Computed values

Calculations on ordered In$_{0.5}$Ga$_{0.5}$Se$_{0.5}$Te$_{0.5}$ in R3m with LDA yield a lowest optical phonon at the zone centre (negative if imaginary) of 43.33 cm⁻¹.
Calculations on ordered Ga$_{1.5}$Al$_{0.5}$NP in Cm with PBEsol yield a lowest optical phonon at the zone centre (negative if imaginary) of 99.53 cm⁻¹.
Calculations on ordered Sc$_{0.5}$In$_{0.5}$N in R$\bar{3}$m with PET-OMat-S (machine-learned potential) yield a lowest optical phonon at the zone centre (negative if imaginary) of 96.44 cm⁻¹.
With PET-OMat-S (machine-learned potential), we obtain for TiMoNi$_4$ in C2/m a lowest optical phonon at the zone centre (negative if imaginary) of 133.4 cm⁻¹.
Calculations on Ti2CuAl in Pmmm with PBE yield a lowest optical phonon at the zone centre (negative if imaginary) of 153.1 cm⁻¹.
Calculations on Ti$_2$VN$_3$ in I4/mmm with PET-OMat-S (machine-learned potential) yield a lowest optical phonon at the zone centre (negative if imaginary) of 156.3 cm⁻¹.
With PBE, we obtain for ordered W$_{0.5}$Mo$_{0.5}$Ge$_{0.5}$Si$_{1.5}$ in Amm2 a lowest optical phonon at the zone centre (negative if imaginary) of 147.9 cm⁻¹.
With PBE, we obtain for In2CS in R3m a lowest optical phonon at the zone centre (negative if imaginary) of 66.99 cm⁻¹.
With PBEsol, we obtain for Li$_2$AgP in P6$_3$/mmc a lowest optical phonon at the zone centre (negative if imaginary) of 33.31 cm⁻¹.
With PBEsol, we obtain for ordered Ta$_{0.5}$Nb$_{0.5}$P in Pmm2 a lowest optical phonon at the zone centre (negative if imaginary) of 82.53 cm⁻¹.
With SevenNet-l3i5 (machine-learned potential), we obtain for Sn$_3$Ge$_2$Si in P3m1 a lowest optical phonon at the zone centre (negative if imaginary) of 32.85 cm⁻¹.
Calculations on BaPbSn$_2$S$_4$ in C2/m with PET-OMat-S (machine-learned potential) yield a lowest optical phonon at the zone centre (negative if imaginary) of 34.01 cm⁻¹.
With PET-OMAD-S (machine-learned potential), we obtain for ordered Sn$_{0.5}$Ge$_{0.25}$Si$_{0.25}$ in C2/m a lowest optical phonon at the zone centre (negative if imaginary) of 32.16 cm⁻¹.
Calculations on SnPb2Si3Ge6 in P31m with MACE-MPA-0+D3(BJ) (machine-learned potential) yield a lowest optical phonon at the zone centre (negative if imaginary) of 58.74 cm⁻¹.
With Stillinger-Weber (force field), we obtain for ordered CdS$_{0.4}$Se$_{0.4}$Te$_{0.2}$ in I$\bar{4}$m2 a lowest optical phonon at the zone centre (negative if imaginary) of 53.21 cm⁻¹.
With PBE, we obtain for PbSnSTe in R3m (remark: doubtful) a lowest optical phonon at the zone centre (negative if imaginary) of 25.47 cm⁻¹.